Simulation summary

r²SCAN+rVV10 run on CuInP2S6-type CuGaP2Se6 monolayer, relaxed from a polar start, dipole pointing up (remark: this method missed its lab check; another form is lower than the polar one) finished: height of the mobile cation above the layer's middle = 1.250 Å